DFT results

crystal; system; functional; remark; peak cross-section of the O K-edge absorption (1st of 2 peaks) [Mb]; peak cross-section of the O K-edge absorption (2nd of 2 peaks) [Mb]
Ga-Zn-O in the amorphous phase (Ga:Zn at. ratio 1:1); "O atom (neighbours Ga at 1.85 Å (which has 4 O), Ga at 1.92 Å (4 O), Ga at 2.01 Å (5 O), Zn at 2.22 Å (4 O); 2.58 Å from the defect) at an O vacancy (charge +2; the missing O was bonded to 1 Ga and 3 Zn; nearest metals Ga at 2.1 Å, Zn at 2.2 Å, Zn at 2.2 Å, Zn at 2.2 Å and Ga at 3.0 Å), spectrum broadened by 1 eV, photon energies calibrated using the experimental ZnO peak"; r2SCAN with half a core hole; "not checked against measurements; a learned potential made the glass; includes a lasting rearrangement of the glass"; 1.35; 1.29